Formula, Space group, Case, Method, Remark, Result
indium nitride, Fm-3m, at the lattice parameters of PrN, GGA-PBE, -, avg. Fermi velocity v_F 3.511 10⁵ m/s; G_VRH 26.59 GPa; Young's modulus (Voigt–Reuss–Hill average) 64.92 GPa; elastic stiffness c11 41.30 GPa; elastic stiffness c12 37.42 GPa; elastic stiffness c44 79.57 GPa
LiInTe2, R-3m, -, PBE+D3, -, avg. Fermi velocity v_F 3.752 10⁵ m/s
ZrN, P63/mmc, started as P63/mmc, GGA-PBE, doubtful, avg. Fermi velocity v_F 4.635 10⁵ m/s
CsCl-type MgRh, Pm-3m, -, r²SCAN, -, avg. Fermi velocity v_F 7.449 10⁵ m/s
silicon, P63/mmc, -, GGA-PBE, doubtful, avg. Fermi velocity v_F 14.28 10⁵ m/s
thallium gallium telluride, R-3m, -, PW91, doubtful, avg. Fermi velocity v_F 5.965 10⁵ m/s
AuZn3, R-3m, -, GGA-PBE, doubtful, avg. Fermi velocity v_F 10.82 10⁵ m/s
L12 Ni3Ge, Pm-3m, -, revTPSS, -, avg. Fermi velocity v_F 1.616 10⁵ m/s